Calculated properties

According to r²SCAN, Au substituting for Pd (site 3 of 4) in Ti2Pd9Ge in P4/mmm (1 in 36) has a DOS within ~0.4 eV of EF of 0.371 states/eV per atom.
According to rVV10, Pd4Te in P-421c has a DOS within ~0.2 eV of EF of 0.419 states/eV per atom.
According to HSE06, a Si substitutional on Pb in massicot (lead(II) oxide) (1 of 16 replaced) (remark: doubtful: it includes the strain energy of another functional's geometry) has a ΔE_sub of -1.35 eV.
According to HSEsol, Mg3Y2 intermetallic in P4/mmm has a theoretical band gap of 0.00 eV.
At the PET-OMAD-S (machine-learned potential) level, the lanthanum aluminum germanide La3Al2Ge4 in C2/m shows a Debye temperature from elastic constants of 236.6 K.
According to PBEsol, Rb4SSe in P4/mmm (remark: without LO-TO splitting) has a highest phonon wavenumber at q = 0 (without LO–TO splitting) of 157 1/cm.
According to DD-RSH-CAM, PtS in P42/m has a theoretical maximum bandgap in the neighbourhood of the Fermi energy of 1.234 eV and a theoretical energy gap between occupied and unoccupied states of 1.234 eV. Experimentally, PtS (P42/mmc) has an optical gap of 0.8 eV (298 K).
At the HSE06 level, an As substitutional on S (site 3 of 3) in alpha-gadolinium sesquisulfide (1 of 24 replaced) (remark: doubtful: it includes the strain energy of another functional's geometry) shows a ΔE_sub of 2.84 eV.
At the HSEsol level, an In substitutional on Zn in manganese zinc titanium oxide MnZnTi2O6 in R3 (1 of 4 replaced) shows a theoretical maximum bandgap in the neighbourhood of the Fermi energy of 2.415 eV, a theoretical energy gap between occupied and unoccupied states of 0.466 eV and a highest spin magnetic moment among all atomic sites of 4.527 Bohr magnetons.
According to r²SCAN, Co3Cu4 intermetallic in R-3m has an a-axis lattice constant of 2.482 angstrom and a c-axis lattice parameter of 44.34 angstrom.
According to PBEsol, the (001) surface of Fe2Ni in Cmcm (3.4 Å film) has a DOS within ~0.2 eV of EF of 1.139 states/eV per atom, a spin polarization near the Fermi level of -68.44 % and a highest spin magnetic moment among all atomic sites of 2.851 Bohr magnetons.
At the r²SCAN level, Hf4NiSn intermetallic in P4/mcc shows a DOS within ~0.4 eV of EF of 0.967 states/eV per atom.
At the r2SCAN+D3(BJ)+SOC level, a (100) slab of MgPd5Zn2 intermetallic in I4/mmm (6.1 Å thick) shows a vacuum work function of 4.64 eV.
According to WC, a neutral Al-on-In antisite in InAlN2 in P3m1 (36-atom cell, from the pure elements) (remark: doubtful: it includes the strain energy of another functional's geometry) has an E_form of -3.31 eV.
At the TM level, a (110) slab of Ir2ZnGa intermetallic in P4/mmm (6.4 Å thick) shows a vacuum work function of 4.96 eV.
At the r²SCAN level, the (11-20) surface of CsSrSbBr6 in P312 (15.2 Å film) shows a surface energy γ of 0.12 J/m^2.
According to PBEsol+DMFT, a (001) slab of zirconium nickel silicide ZrNiSi in P4/nmm (6.3 Å thick) has a maximum PM-phase persistent d-shell moment of 0.012 Bohr magnetons, a largest unscreened (instantaneous) d-shell local moment of 0.995 Bohr magnetons and a quasiparticle mass renormalisation of 1.071.
According to HSE06, a (110) slab of Ru4CoAl5 intermetallic in P4/mmm (4.2 Å thick) has a vacuum work function of 4.70 eV.
At the LDA level, Zr2Zn3Al2Sn in F222 (remark: doubtful: it includes the strain energy of another functional's geometry) shows an E_form of -0.42 eV per atom.
According to PET-OMAD-S (machine-learned potential), a Zn substitutional on Al in fluorite-type platinum dialuminide in Fm-3m (1 of 16 replaced) has a ΔE_sub of 0.85 eV.
At the HSE06 level, the (100) surface of Ba3Al4 in Immm (11.4 Å film) (remark: doubtful: it includes the strain energy of another functional's geometry) shows a surface energy γ of 0.72 J/m^2.
At the r2SCAN+D3(BJ) level, a neutral Lu vacancy in LuPO4 in I41/a (24-atom cell, from the pure elements) (remark: doubtful: it includes the strain energy of another functional's geometry) shows an E_form of 15.75 eV.
According to HSE06, the neutral Si vacancy in zirconium palladium silicide Zr2PdSi2 in Immm (periodic cell with 35 atoms) has a DOS within ~0.4 eV of EF of 0.478 states/eV per atom.
At the r²SCAN level, Ge4Sn in C2/m shows a theoretical band gap of 0.00 eV.